{"formula": "Ti3NbC2N2(11-20)", "sg": "R3m", "case": "7.6 Å film", "xc": "r2SCAN+rVV10", "work function Φ [eV]": 3.47}